First-principles data

| Formula | Symmetry | Method | Result |
|---|---|---|---|
| PbSc2Se4 | Pnma, orthorhombic | r2SCAN+rVV10 | average atomic basin volume of lead from Bader analysis 24.1 Å^3; average atomic basin volume of scandium from Bader analysis 10.8 Å^3; average atomic basin volume of selenium from Bader analysis 31.2 Å^3 |
| Li(NH3)B3H8 | Cc, monoclinic | HSE | calculated minimum direct band gap 7.46 eV; calculated band gap including spin-orbit coupling 7.40 eV |
| CH7NO | Pbca, orthorhombic | r2SCAN+rVV10 | mean Bader charge on carbon atoms 0.50 e; mean Bader charge on hydrogen atoms 0.28 e; mean Bader charge on oxygen atoms -1.22 e; mean Bader charge on nitrogen atoms -1.20 e |
| Mg3Rh3Ga2B | P-62m, hexagonal | r²SCAN | density of states at the Fermi level 0.30 per eV per atom |
| SrCa7Mg5 | Imm2, orthorhombic | r²SCAN | Mg–Mg nearest-neighbor distance 3.29 Å; distance between the nearest calcium and magnesium atoms 3.38 Å; distance between the nearest strontium and calcium atoms 3.98 Å |
| LiVO2 | C2/m, monoclinic | r2SCAN+U | valence-band separation E_v1 − E_v2 within the VBM spin channel 0.21 eV |
| AcCoOsO6 | P312, trigonal | r2SCAN+U | net magnetization 0.2 μB/atom |
| Sc2MgPt4Ga | P4/mmm, tetragonal | r²SCAN | ε″ (interband, 0.5 eV) 52; ε″ (interband, 0.75 eV) 46; ε″ (interband, 1 eV) 24; ε″ (interband, 1.25 eV) 25; ε″ (interband, 1.5 eV) 19; ε″ (interband, 2 eV) 12 |
| CsGd(CO3)2 | P-1, triclinic | r²SCAN | electron occupation of the 2p subshell per carbon atom 1.4; barycentre of the filled part of the C 2p band referenced to the valence band edge E_v -5.70 eV; electron occupation of the 2p subshell per oxygen atom 4.7; barycentre of the filled part of the O 2p band referenced to the valence band edge E_v -2.83 eV |
| LiMnCl3 | R-3, rhombohedral | r2SCAN+U | formation enthalpy -1.8 eV/atom |
| La2Rh4GaSn3 | P-4m2, tetragonal | r²SCAN | density of states at the Fermi level 0.68 per eV per atom |
| La8CoCu2 | C2/m, monoclinic | r²SCAN | EFG V_zz (Co) -0.30 ×10²¹ V/m²; Co quadrupolar asymmetry parameter η_Q 0.53; modulus of the cobalt nuclear quadrupole coupling e²Qq/h 3.05 MHz; highest Co NQR frequency 0.634 MHz; EFG V_zz (Cu) 3.81 ×10²¹ V/m²; Cu quadrupolar asymmetry parameter η_Q 0.77 |
| BaAuSi | P2_13, cubic | r²SCAN | ε″ (interband, 0.5 eV) 51; ε″ (interband, 0.75 eV) 39; ε″ (interband, 1 eV) 13; ε″ (interband, 1.25 eV) 13; ε″ (interband, 1.5 eV) 16; ε″ (interband, 2 eV) 14 |
| Ba8IrAu2 | C2/m | r²SCAN | second-order elastic constant C11 23.2 GPa; second-order elastic constant C12 12.9 GPa; second-order elastic constant C13 10.8 GPa; second-order elastic constant C22 23.7 GPa; second-order elastic constant C23 12.6 GPa; second-order elastic constant C33 26.2 GPa |
| ordered Hf0.25Ti0.75O2 | P-1, triclinic | GW (G₀W₀@r2SCAN) | calculated minimum direct band gap 4.23 eV; VBM quasiparticle weight Z 0.75; quasiparticle renormalization factor Z at the CBM 0.73; calculated band gap including spin-orbit coupling 4.15 eV; calculated E_g^dir (with SOC) 4.23 eV |
| AgPbSF | P4/nmm, tetragonal | r²SCAN | EFG V_zz (Ag) -1.50 ×10²¹ V/m²; Ag quadrupolar asymmetry parameter η_Q 0.00; EFG V_zz (Pb) 8.40 ×10²¹ V/m²; Pb quadrupolar asymmetry parameter η_Q 0.00; EFG V_zz (S) 2.90 ×10²¹ V/m²; S quadrupolar asymmetry parameter η_Q 0.00 |
| LaAuSi | Immm | HSE | calculated VBM–CBM gap 0.0 eV |
| Y2RuInC | P4/mmm | r²SCAN | (ρλ)_max (worst transport axis) 17.1 ×10⁻¹⁶ Ω m² |
| SrLaAuZn | F-43m, cubic | r²SCAN | average atomic basin volume of strontium from Bader analysis 19.3 Å^3; average atomic basin volume of lanthanum from Bader analysis 25.3 Å^3; average atomic basin volume of gold from Bader analysis 35.5 Å^3; average atomic basin volume of zinc from Bader analysis 28.6 Å^3 |
| Sb2TeSe2 | R-3m, rhombohedral | HSE | calculated VBM–CBM gap 0.7 eV |
| Mg2Hf2Ti | I4/mmm, tetragonal | r²SCAN | second-order elastic constant C11 162 GPa; second-order elastic constant C12 23.2 GPa; second-order elastic constant C13 41.8 GPa; second-order elastic constant C33 109 GPa; second-order elastic constant C44 58.9 GPa; second-order elastic constant C66 22.4 GPa |
| MnAg7 | Fm-3m, cubic | r²SCAN | net magnetization 0.0 μB/atom |
| Sc2MgCrC | P4/mmm | r²SCAN | cell volume per atom 17 Å³ per atom |
| NaCo2F6 | C2/m | r2SCAN+U | E_VBM − E_VBM(opposite spin) 1.30 eV; opposite-spin CBM relative to the overall CBM 4.74 eV |